Cs2CrTe3O12 in R-3m | r²SCAN | average volume per atom 14.3 Å^3/atom
CaAg(SO4)2 in P-1 | r²SCAN | average spin moment ms per Ag site including the moments it induces 1 μB
FrAu in Pm-3m | r²SCAN shifted to the HSE06 gap | long-wavelength refractive index 2.47 | ε∞ 6.12 | 589 nm refractive index 3.00 | energy at which direct absorption first reaches 1 per micrometre 1.84 eV | calculated onset–gap separation (E_onset − E_gap) 0.74 eV | energy at which direct absorption first reaches 10 per micrometre 2.24 eV
Zr5Ga2Sb2 in Cmce | r²SCAN | N_4d(EF) of Zr in states/(eV·Zr atom) 1.07 | N_4s(EF) of Ga in states/(eV·Ga atom) 0.010 | N_4p(EF) of Ga in states/(eV·Ga atom) 0.13 | N_5s(EF) of Sb in states/(eV·Sb atom) 0.012 | N_5p(EF) of Sb in states/(eV·Sb atom) 0.13
Li5Cu3O6 in P1 | HSE06 | max abs(m) in Cu atomic spheres 0.71 μB | max abs(m) in O atomic spheres 0.14 μB
Li3TmAs2 in P-3m1 | r²SCAN | As-site Vzz 0.77 ×10²¹ V/m² | As-site field-gradient asymmetry parameter 0.00 | size of the As NMR quadrupolar coupling CQ 5.76 MHz | highest NQR transition frequency for As 2.88 MHz
Yb2Cu2O5 in Pna2_1 | r²SCAN | electron DOS mass mde 12 m_0 | 300 K effective density of conduction-band states NC 1.1e+21 per cm³ | ΔE to next CB (same spin) 0.00 eV | E_CBM(opposite spin) − E_CBM 0.86 eV | effective mass of a hole (m*h) 6.4 m_0 | valence band DOS mass 4.7 m_0
K2Ni3Te4 in Fmmm | r²SCAN+rVV10 | effective electron mass in the a direction 0.46 m_0 | electron effective mass along c 0.60 m_0 | effective mass of electrons along the crystallographic b axis 0.94 m_0